First-principles data

Formula & Space group & Case & Method & Remark & Result & experiment \\
\hline
hcp Co & No. 194 & -0.8% strain applied along the [1-100] axis & PBEsol+SOC & - & magnetic moment per atom 1.5 Bohr magnetons per atom & unstrained Co (P63/mmc): saturation moment per atom 1.7 μB (0 K) \\
monoclinic SO3 & No. 14 & strained +6.75% in shear between [001] and [010] & r²SCAN+D3(BJ) & - & ⟨dNN⟩ 1.458 angstrom; shortest O nearest-neighbour distance 1.401 angstrom; maximum distance from O to its first-shell neighbors 1.631 angstrom & - \\
orthorhombic Ba2VO3H & No. 71 & - & AM05 & - & largest atomic spin magnetic moment 1.194 μ_B & - \\
cubic MgTaCu4 & No. 216 & ε_biax = -0.75% in the (001) plane & EAM (force field) & - & E_strain 0.577 meV per atom; average in-plane stress (tensile positive) -0.874 GPa & - \\
cubic NbCoCu4 & No. 216 & ε_biax = -1.5% in the (001) plane & HSE06 & - & V/N 12 A^3/atom & - \\
gamma-TeO2 & P212121 & +2% uniaxial strain along [001] & rVV10 & - & hole conductivity effective mass (directional harmonic mean) 3.384 m0; E_strain 0.822 meV per atom; longitudinal stress in uniaxial tension (+) or compression (−) 0.781 GPa & - \\
Ti2Nb2WRu3 & P4/mmm & - & MS-PBEl & - & mean density of states in a window of roughly ±0.4 eV centred on EF 0.795 states/eV per atom & - \\
orthorhombic CSe2 & No. 62 & - & r²SCAN+rVV10 & doubtful & electron band mass 1.41 m0 & - \\
monoclinic ZrTi3Co2Ni2Ge4 & No. 6 & - & PBEsol & - & mean density of states in a window of roughly ±0.4 eV centred on EF 0.745 states/eV per atom & - \\
tetragonal Gd2AgZn & No. 123 & ε_biax = -2% in the (001) plane & HSE06 & - & calculated bandgap energy 0.0 eV & - \\
CsScMnI6 & P312 & +1.5% biaxial strain in the (0001) plane & r2SCAN & - & largest atomic spin magnetic moment 4.568 μ_B & - \\
rhombohedral ZnInAsSe & No. 160 & ε_biax = +4.5% in the (0001) plane & SCAN & - & calculated minimum vertical band gap 0.329 eV & - \\
cubic Fe5Al3 & No. 229 & ε_biax = -1% in the (001) plane & PBEsol & - & E_strain 2.257 meV per atom; average in-plane stress (tensile positive) -3.195 GPa & - \\
rhombohedral CaPbF6 & No. 148 & - & r²SCAN+D3(BJ) & - & electron band mass 0.67 m0 & - \\
MAX-phase Zr2InN & - & ε_biax = +0.8% in the (0001) plane & HISS & - & mean density of states in a window of roughly ±0.2 eV centred on EF 0.338 states/eV per atom; E_strain 1.887 meV per atom; average in-plane stress (tensile positive) 2.341 GPa & - \\
trigonal CsGeO6Cl & No. 149 & +1.6% strain applied along the [11-20] axis & mBEEF & doubtful & hole conductivity effective mass (directional harmonic mean) 6.403 m0 & - \\